Simulation summary

Hf4CN3 in C2/m, C2/m order with 42% unlike pairs by DFT-PBEsol -> formation energy -1.8 eV/atom
RbBiO2 in R-3m by WC -> formation energy -1.4 eV/atom
BaCoSnS4 in I-4 by SevenNet-0 (machine-learned potential) -> formation energy -0.8 eV/atom
ErZrFe2Zn in P4_2/mnm by DFT-PBE -> formation energy -0.1 eV/atom
ScAlN2 in P3m1 by WC (remark: doubtful: it includes the strain energy of another functional's geometry) -> formation energy -1.5 eV/atom
RuWN2 in R-3m by PET-OMAD-S (machine-learned potential) -> formation energy 0.3 eV/atom
K4Ni8Ga in C2/m by DFT-PBE -> formation energy 0.4 eV/atom
BAlAsSb in P3m1 by DFT-PBE -> formation energy 0.0 eV/atom
CoAgRu2 in P6/mmm by MACE-MPA-0 (machine-learned potential) -> formation energy 1.1 eV/atom
Ni2GeAs in Pmmn by DFT-PBE -> formation energy -0.3 eV/atom
Li5CuCl6 in C2/m by PET-MAD-S 1.6 (machine-learned potential) -> formation energy -1.8 eV/atom
Eu3CdO4 in Pm-3m by DFT-PBE -> formation energy -2.4 eV/atom
In3N2Sb in Imm2 by DFT-r2SCAN -> formation energy 0.1 eV/atom
TiCoGeSi3 in C2 by DFT-PBEsol -> formation energy -0.3 eV/atom
Ni3GeS4O in P-6m2 by DFT-PBE -> formation energy -0.2 eV/atom
Na2Si2O5 in P4/mmm by AM05 (remark: doubtful: it includes the strain energy of another functional's geometry) -> formation energy -2.2 eV/atom; vs measured: Na2Si2O5 (SOL-A): formation enthalpy = -590.36 kcal/mol (298 K)